Computed values

[hybrid DFT (HSE06)] InGa5N6 (indium gallium nitride) [C2], (100) face, 14.6 Å thick layer: surface energy = 1.82 J/m²
[SevenNet-0 (machine-learned potential)] Fe-Ir compound Fe2Ir [Cmcm], (001) face, 6.0 Å thick layer (remark: not the ground state): surface energy = 1.80 J/m²
[hybrid DFT (HSE06)] TiMo4 [R-3m], (0001) surface, 18.1 Å film (remark: doubtful: it includes the strain energy of another functional's geometry): surface energy = 3.08 J/m²
[TM] Ba-Pt compound Ba2Pt [R-3m], (11-20) face, 6.8 Å thick layer (remark: doubtful: it includes the strain energy of another functional's geometry): surface energy = 0.59 J/m²
[hybrid DFT (HSE06)] W-Ag compound W6Ag [R-3], (10-10) face, 10.3 Å thick layer (remark: doubtful: it includes the strain energy of another functional's geometry): surface energy = 2.96 J/m²
[DFT (PBEsol)] Co2B [I4/mcm], (100) surface, 7.4 Å film: surface energy = 3.61 J/m²
[MACE-MPA-0 (machine-learned potential)] Fe2CoNi3 [P-3m1], (11-20) surface, 6.2 Å film: surface energy = 2.50 J/m²
[DFT (r2SCAN)] Al5NAs4 [Cm], (010) face, 3.8 Å thick layer: surface energy = 0.58 J/m²